{"formula": "H-covered Si(001)-2×1, strained by −1.5% in its plane", "case": "reaction PH3(g) + H* → PH2* + H2(g) (exchange with a surface group; the two bonds swap partners) at a surface Si atom, 2.29 nm² cell", "xc": "transition-state theory on ωB97M-V//r2SCAN+rVV10", "remark": "not checked against measurements", "log10 of the rate in s⁻¹ per unoccupied site for gas-phase reactant at 1 Torr crossing the barrier at 400 °C": -14.5, "log10 of the rate in s⁻¹ per unoccupied site for gas-phase reactant at 1 Torr crossing the barrier at 600 °C": -10.4, "log10 of the rate in s⁻¹ per unoccupied site for gas-phase reactant at 1 Torr crossing the barrier at 800 °C": -7.8, "log10 of the rate in s⁻¹ per unoccupied site for gas-phase reactant at 1 Torr crossing the barrier at 1000 °C": -6.0, "log10 of the rate constant in s⁻¹ from the adsorbed state at 400 °C": -6.7}
{"formula": "α-cristobalite SiO2(101) with 4.9 Q3 silanols per nm²", "case": "etch step (*O)3SiF + HF(g) → (*O)2SiF2 + *OH (HF breaking the Si-O back bond), surface unit cell of 1.63 nm²", "xc": "transition-state theory on ωB97M-V//r2SCAN+rVV10", "remark": "r2SCAN+rVV10 missed its lab check on barriers", "base-10 logarithm of the forward rate per unoccupied site in s⁻¹, from the gas at 1 Torr, 25 °C": -13.8, "base-10 logarithm of the forward rate per unoccupied site in s⁻¹, from the gas at 1 Torr, 250 °C": -6.8, "base-10 logarithm of the forward rate per unoccupied site in s⁻¹, from the gas at 1 Torr, 600 °C": -3.1, "log10 of the rate constant (s⁻¹) from the adsorbed state at 25 °C": -13.5, "log10 of the rate constant (s⁻¹) from the adsorbed state at 250 °C": -2.5, "log10 of the rate constant (s⁻¹) from the adsorbed state at 600 °C": 3.4}